r²SCAN gives an isolated sheet of SnO (+3% uniaxial strain along the shortest lattice vector, other dimensions fixed) (remark: doubtful) a harmonic mean of the directional hole effective masses of 4.936 m_e and an elastic strain energy of 3.604 meV atom⁻¹.
r²SCAN gives Pb2MgSeTe2 [I4mm] a harmonic mean of the directional hole effective masses of 0.261 m_e.